Calculated properties

thermal atomic layer deposition of rhodium on Rh(111) using Rh(EtCp)(cod) followed by O₂ and then H₂, doses: 10 Pa for 2 s then 100 Pa for 10 s then 100 Pa for 10 s, with 5 s purges, cod: 1,5-cyclooctadiene by a mean-field microkinetic model on r²SCAN+rVV10//rev-vdW-DF2 (worse than guessing on published processes) (remark: this model missed its lab check; the model has no sink for the precursor's carbon, so any that stays limits growth; the slab's lower magnetic state isn't used; self-limited growth) => net Rh growth per cycle (200 °C) 1.2 atoms/nm², net Rh growth per cycle (300 °C) 1.4 atoms/nm², net Rh growth per cycle (400 °C) 1.3 atoms/nm²